r²SCAN+rVV10 gives HfZnGa11As13 (P1) a density of 5.54 g/cm³, an energy above competing phases of 63 meV/atom and a cohesive energy of 3.55 eV/atom.
DFT (r2SCAN) predicts that the (110) face of Na$_4$TiO$_4$ (Cmcm) has a surface energy of 0.54 J/m².
hybrid DFT (HSE06) predicts that Mg4Sb2O9 (P-3c1) has a volume of 10.7 Å³ per atom.
DFT (r2SCAN) gives the (11-1) surface of VNi5 (P2/m) a surface energy of 2.18 J/m².